Calculated properties

formula & symmetry & theory & remark & result \\
\hline
orthorhombic IrB & Cmcm & r²SCAN+rVV10//rev-vdW-DF2 & not checked against measurements & harmonic enthalpy of formation at 298 K -0.247 eV/atom \\
gas-phase reaction Si(NCO)4 + H2O → Si(NCO)3(OH) + HNCO & - & transition-state theory on ωB97M(2)//PBE0-D3(BJ) & not checked against measurements; the barrier from the reactants' complex may be much higher & log10 of the rate per molecule in s⁻¹ under 100 Pa of the co-reactant (200 °C) -10.0; log10 of the rate per molecule in s⁻¹ under 100 Pa of the co-reactant (300 °C) -7.9; log10 of the rate per molecule in s⁻¹ under 100 Pa of the co-reactant (400 °C) -6.3 \\